Task: estimate the r²SCAN result for interstitial C at a Σ5 (310)[001] symmetric tilt grain boundary in C1-structured NiSi2 (1 solute atom per 0.92 nm²) (remark: not checked against measurements).
Answer: E_seg,min (bulk interstitial reference in NiSi2, negative = bound) -2.35 eV